We ran r2SCAN+U on ilmenite-type ZnMnO3 and found that its formation energy per atom is -1.82 eV per atom. When Ca4TiN4 (P-1, no. 2) (T/K = 600) is calculated with r²SCAN, the lattice thermal conductivity (κl) along [100] is 2.8 W/(m K), the lattice thermal conductivity along the b axis is 2.5 W/(m K) and the κL along c is 2.5 W/(m K).